PdInSn [Fmmm, no. 69]; DFT-r2SCAN; net magnetic moment: 0.00 μB per atom
tetragonal ZnF₂(101) deposited on tetragonal MgF₂(101), fit 3; r2SCAN+rVV10 with HSE06 band edges; valence offset (film less substrate): 0.763 eV; conduction offset (film less substrate): -2.71 eV